First-principles data

O vacancy near the interface of monoclinic-phase ZrO2(001) on an amorphous SiO2 layer, site with 1 Si and 1 Zr neighbors in amorphous SiO2, 0.6 Å away from interface 2 by HSE06 (remark: one site in one model; a metastable level; not converged with the cell's size; this method missed its lab check) -> trap energy above the monoclinic ZrO2 valence band, +2/+1 transition 4.21 eV, E_CBM(monoclinic ZrO2) − ε(+2/+1) 1.00 eV, +2/+1 trap level above the valence band edge of amorphous SiO2 4.83 eV, (+2/+1) charge transition level below the CBM of amorphous SiO2 2.64 eV